Calculated properties

Formula; Space group; Theory; Calculated DD-RSH-CAM minimum direct gap minus fundamental gap [eV]
Na4BaAs2; R-3m; DD-RSH-CAM with spin-orbit coupling; 0.00
InSiHS; P2_1/m; DD-RSH-CAM with spin-orbit coupling; 0.28
Li2CdGeO4; I-42m; DD-RSH-CAM with spin-orbit coupling; 0.18
ordered Rb0.5Na0.5PO3; P1; DD-RSH-CAM with spin-orbit coupling; 0.03
Rb2TlI3; P-3m1; DD-RSH-CAM with spin-orbit coupling; 0.04
CaAlSnN3; R3m; DD-RSH-CAM with spin-orbit coupling; 0.16
Cs4K2(O2)3; Immm; DD-RSH-CAM with spin-orbit coupling; 0.06
Suzuki-type Li6MgBr8; Fm-3m; DD-RSH-CAM with spin-orbit coupling; 0.00
Ag2In2SiSe6; Cc; DD-RSH-CAM with spin-orbit coupling; 0.00
Pb4SCl6; Imm2; DD-RSH-CAM with spin-orbit coupling; 0.05
LiBeAs; P4/nmm; DD-RSH-CAM with spin-orbit coupling; 0.34
melilite-type distrontium zinc disilicate; -; DD-RSH-CAM with spin-orbit coupling; 0.42
trithallium phosphate (Tl3PO4); P6_3; DD-RSH-CAM with spin-orbit coupling; 0.41
CdBr2F8; P4/mcc; DD-RSH-CAM with spin-orbit coupling; 0.11
indium antimonate (InSbO4); I4_1md; DD-RSH-CAM with spin-orbit coupling; 0.00
ordered Ag2Se0.5S0.5; Amm2; DD-RSH-CAM with spin-orbit coupling; 0.00
BaSn2S3; Cm; DD-RSH-CAM with spin-orbit coupling; 0.00
PbAs2O6; P-31m; DD-RSH-CAM with spin-orbit coupling; 0.36
KCaIBr2; Cmcm; DD-RSH-CAM with spin-orbit coupling; 0.00
KNa2BN2; I4/mmm; DD-RSH-CAM; 0.42
PbGa2Te4; I-4; DD-RSH-CAM with spin-orbit coupling; 0.13
NH4SnF3; Cm; DD-RSH-CAM with spin-orbit coupling; 0.92
KTl2GaF6; Fm-3m; DD-RSH-CAM with spin-orbit coupling; 0.00
Rb2CaBiI; P4/nmm; DD-RSH-CAM with spin-orbit coupling; 0.00
BiAlTeO6; P-31c; DD-RSH-CAM with spin-orbit coupling; 0.21
CsZnAs; P6_3/mmc; DD-RSH-CAM with spin-orbit coupling; 0.06
Zn3SbBr3; Pm; DD-RSH-CAM with spin-orbit coupling; 0.00
Na2CdSiS4; I-4; DD-RSH-CAM with spin-orbit coupling; 0.27
Ca3In2N4; C2/c; DD-RSH-CAM with spin-orbit coupling; 0.00
SrGa2I4; I4/mmm; DD-RSH-CAM with spin-orbit coupling; 0.00
KAlTe2; I4/mcm; DD-RSH-CAM with spin-orbit coupling; 0.25
Cs2Al[B(OH)4](OH)4; P-4; DD-RSH-CAM with spin-orbit coupling; 0.25